Computed values

| Formula | Symmetry | Case | Functional | Remark | Result |
|---|---|---|---|---|---|
| double perovskite Ba2ScNbO6 | - | - | DFT (r2SCAN) | without LO-TO splitting | top zone-centre optical mode 794 cm-1 |
| GaS | P63/mmc | - | DFT (LDA) | - | N(E) within ~0.2 eV of EF 0.280 states/eV per atom; avg. Fermi velocity vF 8.356 10⁵ m/s |
| trigonal calcium yttrium nickel arsenide CaYNi2As2 | P-3m1, No. 164 | - | DFT-PBEsol | - | product of resistivity and electron mean free path in the ab plane 15.79 10⁻¹⁶ Ω m²; c-axis resistivity–mean free path product 804.5 10⁻¹⁶ Ω m²; Poisson's ratio (Voigt–Reuss–Hill average) 0.285; isotropic aggregate VP 5.177 km/s; transverse elastic wave velocity in the polycrystal 2.837 km/s; θD^el 357.6 K |
| tetragonal ordered Rb0.5K1.5Po | P-4m2, No. 115 | - | DFT (r2SCAN) | - | volume per atom 50.5 Å³/atom |
| monoclinic ordered Mg0.75Hg0.25S0.75Se0.25 | Cm, No. 8 | - | PET-MAD-S 1.6 (machine-learned potential) | - | bulk modulus B0 54 GPa |
| trigonal barium manganese tungsten oxide BaMnWO6 | P312, No. 149 | +2% uniaxial strain along [11-20] | G0W0+BSE | - | binding energy of the lowest zero-momentum exciton 1.415 eV |
| orthorhombic ordered MgP0.5As1.5 | Cmc2_1, No. 36 | - | DFT-PBEsol | without LO-TO splitting | top zone-centre optical mode 394 cm-1 |
| tetragonal nickel palladium germanide Ni2PdGe | P4/mmm, No. 123 | - | DFT-PBEsol | - | E_form -0.32 eV per atom |
| tetragonal barium magnesium platinum germanide BaMgPtGe2 | I-4m2, No. 119 | - | WC | - | N(E) within ~0.2 eV of EF 0.406 states/eV per atom |
| triclinic MgGa2S3Te | P1, No. 1 | - | DFT-PBEsol | - | θD^el 258.2 K |
| trigonal AlGeO3 | P-31m, No. 162 | - | PET-MAD-S 1.6 (machine-learned potential) | - | lowest zone-centre optic mode frequency (negative when imaginary) 195.8 cm-1; lattice thermal conductivity at 300 K, averaged over x, y and z 34.67 W/m-K; lattice thermal conductivity κ⊥ (normal to c) at 300 K 39.52 W/m-K; c-axis κ_lat at 300 K 24.96 W/m-K; directionally averaged lattice thermal conductivity at 300 K without isotope scattering 35.93 W/m-K |
| MgNb2S6 | C2/m | - | MS0 | - | electron effective mass 1.00 m₀ |
| Ba2HfOS3 | Immm | - | DFT (r2SCAN) | - | hole conductivity effective mass (directional harmonic mean) 0.665 m₀ |
| rhombohedral lanthanum calcium tin oxide La2CaSnO6 | R-3, No. 148 | - | HSEsol | - | calculated bandgap 5.65 eV |
| tetragonal Cs2MnCl4Br2 | I4/mmm, No. 139 | - | DFT (r2SCAN) | - | maximum site-projected spin moment 3.076 Bohr magnetons |
| tetragonal Sc-Ti-Co compound ScTi2Co3 | P4/mmm, No. 123 | - | DFT-PBEsol | - | N(E) within ~0.4 eV of EF 1.011 states/eV per atom |
| hexagonal erbium silicide ErSi2 | P6/mmm, No. 191 | - | hybrid DFT (HSE06) | not the ground state | N(E) within ~0.2 eV of EF 0.526 states/eV per atom; spin polarization near EF -5.28 %; maximum site-projected spin moment 3.037 Bohr magnetons |
| rhombohedral ZrCoGe2Si2 | R3m, No. 160 | - | r²SCAN+rVV10 | - | volume per atom 16.2 Å³/atom |
| monoclinic potassium magnesium bismuth oxide K3Mg2BiO6 | C2/m, No. 12 | - | TM | doubtful: it includes the strain energy of another functional's geometry | E_form -1.87 eV per atom |
| CaCu4As2 | R-3m | +6.75% shear strain between [0001] and [1-100] | HISS | - | N(E) within ~0.2 eV of EF 0.073 states/eV per atom; energy relative to the unstrained structure 5.625 meV atom⁻¹; shear stress σs 1.731 GPa |
| zincite (ZnO) | - | - | DFT-PBEsol | - | maximum phonon frequency at Γ (simulation cell) 530.1 cm-1 |
| Hg3CdSe2Te2 | Pmm2 | - | DFT-PBEsol | - | E_form -0.24 eV per atom |
| alpha-CO | - | at 0.5 GPa | r²SCAN+D3(BJ)-ATM | - | calculated bandgap 6.37 eV |
| Fr2AgGaF6 | Fm-3m | +1.5% biaxial strain in the (111) plane | PET-MAD-S 1.6 (machine-learned potential) | - | energy relative to the unstrained structure 1.404 meV atom⁻¹; average in-plane stress (σxx + σyy)/2 (tensile > 0) 1.000 GPa |